First-principles data

r²SCAN+rVV10 predicts that KLaHfTiO₆ (F4̄3m) (pressure: 12 GPa) (remark: doubtful) has an average electron effective mass of 0.62 m_0. PET-OMat-S (machine-learned potential) predicts that TaNbS₈ (tantalum niobium sulfide) (P422) has a lowest zone-centre optic mode frequency (negative when imaginary) of 117.5 cm^-1. GGA-PBE gives BiBPAs (R3m) a total DOS at the Fermi energy of 0.349 states/eV per atom. HSE06@PBE predicts that zinc-blende tin carbide has a calculated lowest direct bandgap of 1.466 eV. mBJ gives YScO3 (P63/mmc) a calculated lowest direct bandgap of 4.644 eV. r2SCAN meta-GGA gives K₂CrVF₁₀ (potassium chromium vanadium fluoride) (Pmc2₁) a largest atomic spin magnetic moment of 2.050 μ_B. WC gives Nb₃P (niobium phosphide) (I4̄2m) (remark: doubtful: the average over energy may be far from the value at the Fermi level itself, and can even change the other way) an electronic density of states near the Fermi level (within about 0.4 eV) of 0.837 states/eV per atom. GGA-PBE predicts that Nd2O2Se (P-3m1) (+2% biaxial strain in the (0001) plane) has a lattice strain Δd/d_0 of the (0001) planes of -1.127 %. r2SCAN meta-GGA gives In₃AlN₄ (indium aluminum nitride) (Pm) a shortest center-to-vertex distance in the In coordination polyhedron of 2.117 Å and a longest In bond length in the first coordination shell of 2.226 Å. r2SCAN meta-GGA gives BaAl2 (Fd-3m) (on the lattice of CaAl2) a mean nearest-neighbour (NN) spacing of 2.986 Å and a mean distance between the barium site and the 16 closest atoms of 3.347 Å. PET-OMat-S (machine-learned potential) gives intermetallic Co₄NiRuCu₂ (P2/m) a V/N of 11.6 Å³ per atom. DFT-LDA predicts that intermetallic CoCuAl₄ (I422) has a ρ_calc of 4.711 g/cc, a mean nearest-neighbour (NN) spacing of 2.448 Å, a cell length a of 5.831 Å, a c-axis length of 4.777 Å and a mean distance between the cobalt site and the 10 closest atoms of 2.460 Å. rev-vdW-DF2 gives Mo4SeTe7 (P3m1) a hole conductivity effective mass (directional harmonic mean) of 1.598 m_0. GGA-PBE predicts that Ga₄NAs₃ (R3m) has a cell length a of 3.884 Å, a c-axis length of 38.04 Å, a ρ_calc of 5.189 g/cc and a mean nearest-neighbour (NN) spacing of 2.293 Å. optB88-vdW predicts that Ti2NiCN2 (P3m1) has a formation energy from the elements of -1.08 eV atom⁻¹. GGA-PBE gives K₄P₃Br₃ (Cm) (pressure: 1.5 GPa) a cell length a of 10.62 Å, a unit-cell parameter b of 7.674 Å, a c-axis length of 9.049 Å, a ρ_calc of 2.296 g/cc, a mean nearest-neighbour (NN) spacing of 2.781 Å and a shortest center-to-vertex distance in the K coordination polyhedron of 3.076 Å. GGA-PBE predicts that Li₂MnF₆ (lithium hexafluoromanganate(IV)) (P3̄1c) (+4.5% uniaxial deformation along [0001]) has a largest atomic spin magnetic moment of 2.720 μ_B, a ΔE vs. the undeformed cell of 2.641 meV/atom and a σ (uniaxial, tension positive) of 2.273 GPa. GGA-PBE gives NaSrLaTeO₆ (F4̄3m) a formation energy from the elements of -2.13 eV atom⁻¹. MACE-MPA-0+D3(BJ) (machine-learned potential) predicts that In4Te2SeS (P3m1) has a lowest zone-centre optic mode frequency (negative when imaginary) of 14.93 cm^-1. rev-vdW-DF2 predicts that PbZnTe2 (P-6m2) (remark: doubtful) has a c-axis length of 18.71 Å. RPBE gives Re2MoO9 (Cmmm) (remark: doubtful: it includes the strain energy of another functional's geometry) a formation energy from the elements of -1.59 eV atom⁻¹. DFT-LDA predicts that PbZn2PSb (P4mm) (at 2 GPa) has an electronic density of states near the Fermi level (within about 0.2 eV) of 0.382 states/eV per atom. HSE06@PBE gives 3R-molybdenum disulfide (R3m) (+0.75% biaxial strain parallel to (0001)) a calculated lowest direct bandgap of 2.177 eV. PET-MAD-S 1.6 (machine-learned potential) gives NaAgIBr (R3m) a single-crystal elastic constant C44 of 9.57 GPa, a ν_H of 0.344, a polycrystalline longitudinal sound velocity of 2.815 km s⁻¹, an isotropic aggregate V_S of 1.371 km s⁻¹ and a θ_D from the mean sound velocity of 150.8 K.